At the HSE06 hybrid DFT level, a nanosheet of hexagonal PbO (space group P6_3mc, No. 186) (4-layer) (remark: doubtful) shows an E_vac − E_VBM of 4.55 eV.